Simulation summary

rev-vdW-DF2 run on NbW3Se2S6 (Pm) finished: E_f = -0.79 eV per atom
PBEsol+D3(BJ) run on Zn2Sn3O8 (P63mc) finished: theoretical largest energy gap near the Fermi level = 1.402 eV, theoretical HOMO-LUMO energy gap ΔEHL = 1.402 eV
r2SCAN run on VW3 (Cmmm) finished: lattice parameter a = 3.127 Å, cell parameter along the b axis = 4.463 Å, c-axis length = 8.750 Å, crystal density = 16.38 g/cm3, mean nearest-neighbour (NN) spacing = 2.663 Å, shortest nearest-neighbor distance = 2.642 Å
r2SCAN run on W3Pd3Si2Ge (P-6) finished: DOS within ~0.4 eV of EF = 0.574 states/eV per atom
r2SCAN+rVV10 run on TiVP2Te6 (C2), Se-for-P substitution (Se_P), Se doping level: 25% finished: DOS within ~0.4 eV of EF = 0.444 states/eV per atom, spin polarization near the Fermi level = 20.38 %, total spin magnetic moment of the cell = 3.474 μB, largest atomic spin magnetic moment = 2.157 μB
PBE run on Mo6PtAl (Pm-3) finished: DOS within ~0.4 eV of EF = 0.701 states/eV per atom
PBEsol run on CrTiHfN3 (I4mm), (1 1 0) face, 6.5 Å thin film finished: mean nearest-neighbour (NN) spacing = 2.034 Å, film thickness t from the outermost nuclear positions = 4.509 Å, shortest nearest-neighbor distance = 1.953 Å
PET-OMAD-S (machine-learned potential) run on AuTlGa (Imma) finished: mean atomic volume = 20.7 Å³ per atom
PBE run on Ag2CuAl2 (C2/m) finished: lowest zone-centre optic mode frequency (negative when imaginary) = 94.03 cm⁻¹
WC run on rock-salt tin selenide, (0 0 1) face, 12.0 Å thin film (remark: doubtful: it includes the strain energy of another functional's geometry) finished: surface energy = 0.22 J/m²
r2SCAN run on BaN2 (C2/c), (010) surface, 8.7 Å film finished: surface energy = 0.68 J/m²
PBEsol0 run on In6P5As (C222) finished: theoretical largest energy gap near the Fermi level = 1.773 eV, theoretical HOMO-LUMO energy gap ΔEHL = 1.773 eV
r2SCAN run on hcp nickel finished: theoretical energy band gap = 0.00 eV; vs experimental value: Ni (Fm-3m): band gap = 0 eV (a metal, no gap)
PET-MAD-S 1.6 (machine-learned potential) run on Ca4PAsI2 (C2/m) finished: VRH shear modulus G = 21.19 GPa, VRH-averaged elastic modulus E = 52.66 GPa
PBE run on ordered W0.5Mo0.5N (P6_3/mmc), Sb-for-W substitution (Sb_W), Sb doping level: 25% finished: DOS within ~0.4 eV of EF = 0.379 states/eV per atom
PBE+D4 run on ordered In0.5Ga0.5Te (P6_3mc), ultrathin sheet, 3-layer stack (remark: doubtful) finished: E_vac − E_CBM = 4.16 eV
WC run on W2MoS5Se, Br substituting for S (site 4 of 5) in a sheet, 1 in 15 finished: total spin magnetic moment of the cell = 1 μB, largest atomic spin magnetic moment = 0.352 μB
rev-vdW-DF2 run on Sn4S3Se5 (Pm), sheet, 2 layers finished: mh* (harmonic average over directions) = 0.313 m_e
LDA run on zinc-blende Si0.5Ge0.5 (F-43m) finished: theoretical energy band gap = 0.44 eV; vs experimental value: Si0.5Ge0.5 (alloy, amorphous): optical gap = 1.45 eV (film, hydrogenated a-Si,Ge:H, about 50 at.% Ge, glow discharge, Tauc plot)
r2SCAN run on RhCo (Amm2) finished: theoretical energy band gap = 0.00 eV
PBE run on 15R-zinc sulfide, (11-20) face, 5.8 Å thin film finished: mean nearest-neighbour (NN) spacing = 2.294 Å, film thickness t from the outermost nuclear positions = 4.113 Å, shortest nearest-neighbor distance = 2.262 Å
GLLB-SC run on ordered Sc0.5Al0.5N (C2/m), (1 0 0) face, 13.1 Å thin film finished: theoretical energy band gap = 2.76 eV
LAK run on Li2AuGe (F-43m) finished: DOS within ~0.4 eV of EF = 0.233 states/eV per atom
PET-OMAD-S (machine-learned potential) run on ordered Ge0.5Si2.5N4 (Pm) finished: mean atomic volume = 10.8 Å³ per atom
SevenNet-0 (machine-learned potential) run on InGa2SbAs2 (P3m1) finished: E_f = -0.22 eV per atom
WC run on ScGaO3 (R3c) (remark: doubtful: it includes the strain energy of another functional's geometry) finished: mixing enthalpy with respect to R-3c Sc2O3 and R-3c Ga2O3 = 29.37 meV/atom
PBEsol run on ScMnNi2P2 (Pmc2_1) finished: DOS within ~0.4 eV of EF = 0.547 states/eV per atom, spin polarization near the Fermi level = -1.98 %, largest atomic spin magnetic moment = 2.930 μB
PET-OMat-S (machine-learned potential) run on Si4GeC3 (P-43m) finished: mean atomic volume = 12.9 Å³ per atom
PBEsol+D3 run on magnesium phosphide (P-3m1), (11-20) face, 10.3 Å thin film (remark: doubtful: it includes the strain energy of another functional's geometry) finished: surface energy = 1.24 J/m²
PBEsol run on IrCu (P4/mmm), (110) surface, 3.8 Å film finished: mean nearest-neighbour (NN) spacing = 2.513 Å, film thickness t from the outermost nuclear positions = 1.940 Å, shortest nearest-neighbor distance = 2.472 Å
LDA run on ordered PtGe0.5Si0.5 (P2_1/m) (remark: doubtful: it includes the strain energy of another functional's geometry) finished: E_f = -0.59 eV per atom
r2SCAN run on AgPdAl2 (Fm-3m), neutral vacant Ag site (Va_Ag), 32-site supercell finished: average outward displacement of the defect's nearest neighbors = -0.144 Å, max. displacement of host atoms = 0.144 Å